We ran r2SCAN+rVV10 on La in Fm-3m and found that its mass per unit volume is 6.24 g/cc, its decomposition energy (negative if stable) is 66 meV atom⁻¹, its E_coh per atom is 4.16 eV per atom and its DOS at EF is 1.37 per eV per atom. In experiments on La (P63/mmc), the cohesive energy is 102 kcal/mol (300 K, heat of atomization). In experiments on La (hexagonal, P63/mmc), the density is 6.15 g/cm³.